| Compound | Case | Method | Remark | Log10 of the permeability in mol/(m s Pa) (dilute gas, 25 °C, median over 5 cells) | Log10 of the permeability in mol/(m s Pa) (dilute gas, 200 °C, median over 5 cells) | Log10 of the permeability in mol/(m s Pa) (dilute gas, 400 °C, median over 5 cells) | Log10 of the permeability in mol/(m s Pa) (dilute gas, 900 °C, median over 5 cells) |
|---|---|---|---|---|---|---|---|
| amorphous-phase Si2N2O | one Ne atom | transition-state theory on PBE0-D3(BJ) on r2SCAN+rVV10 geometries | not checked against measurements; a learned potential made the glass; uncertain by an order of magnitude or more; a real film may be far more permeable | -46.9 | -34.8 | -28.6 | -22.4 |